tetragonal (P42/nmc) HfO2 with Ti on 6.25% of the cation sites, clamped to the polar phase's (001) plane at 0% biaxial strain, in its own lowest orientation, one quasi-random Hf30Ti2O64 cell | HSE06 on r2SCAN+rVV10 geometries (remark: the same calculation in r2SCAN+rVV10 missed its lab check; the tetragonal cell is distorted, and is tetragonal only on average) | energy relative to the polar Pca21 film 48.4 meV per formula unit
a-GaZnO (Ga:Zn = 1:1), Ga atom (neighbours O at 1.82, 1.84 and 1.87 Å; nearest metal Ga at 2.54 Å; 1.95 Å from the defect) with the most spin in its sphere at an O vacancy holding one H (charge 0; as H on metal; the missing O was bonded to 3 Ga; nearest metals Ga at 1.6 Å, Ga at 2.0 Å, Ga at 2.1 Å, Zn at 3.2 Å and Zn at 3.3 Å) | LAK on r2SCAN geometries (remark: not checked against measurements; a learned potential made the glass; it may ionize in a larger cell; the isotropic part lacks core polarization; this form is never the stable one in HSE06) | isotropic ⁶⁹Ga hyperfine coupling 1720 MHz | principal ⁶⁹Ga hyperfine value (smallest in size) 1648 MHz | principal ⁶⁹Ga hyperfine value (middle in size) 1649 MHz | principal ⁶⁹Ga hyperfine value (largest in size) 1863 MHz
rutile GeO2 (P42/mnm) with Cl on 2.08% of the O sites (1.5×10²¹ cm⁻³), periodic array of neutral dopants, at the undoped r2SCAN lattice, no spin-orbit coupling | HSE06 on r2SCAN geometries (remark: not checked against measurements) | number of free electrons per dopant 1 | calculated band gap of the undoped host 3.720 eV
wet-etch step in which water, helped by H$_3$PO$_4$, breaks the Si-Si bond of SiH$_2$-Si on an edge of a ten-atom silicon cluster terminated by H (cluster model of the (100) Si face), adduct-free direct pathway, 1 M etchant, 3 added explicit waters | r2SCAN-D4/SMD//B3LYP-D4 (remark: this method missed its lab check) | Gibbs energy barrier at 25 °C (largest rise from the reactants or any minimum reached first) 125.7 kJ/mol | log10 of the Eyring rate per bond in s⁻¹ (25 °C, 1 mol/L of etchant) -9.2
clean Mo(110) surface, band of the antisymmetric deformation of CH3 bonded to C (4 modes per cell) at the reacting site after the step AlMe2(OiPr) → AlMe(OiPr)* + Me*, cell covering 1.1 square nanometres | DFT (PBEsol) (remark: not checked against measurements; the product may have lower forms) | infrared intensity (per cell, field normal to the surface) 5.8 km/mol
Sn-substituted rutile GeO$_2$ (P42/mnm) ([Sn] = 1.5×10²¹ cm⁻³, 4.17% of Ge sites), neutral dopants in a periodic supercell, undoped r2SCAN lattice parameters, without SOC | LAK on r2SCAN geometries (remark: not checked against measurements) | dopant scattering potential for electrons (rms matrix element times cell volume, between states 0.73 Å⁻¹ apart and 1.54 eV from the band edge) 3 eV Å³
amorphous Ga-Zn oxide (Ga:Zn = 2:1), O atom (bonded to 2 Ga and 1 Zn at 1.84 to 1.85 Å), defect-free, quenched sample 8 | HSE06 on r2SCAN geometries (remark: such values missed their lab check; a learned potential made the glass) | quadrupole coupling C_Q of ¹⁷O 5.35 MHz
Ti(NMe2)4 adsorbed on bare rutile TiO2(110), undissociated, 0.87 molecules/nm² | HSE06-D3//r2SCAN+rVV10 (remark: not checked against measurements; partly dissociated, with a bond stretched by over 18%; depends on the slab's thickness; at best metastable, as a reacted form is lower in r2SCAN+rVV10) | adsorption energy (negative if bound) -1.62 eV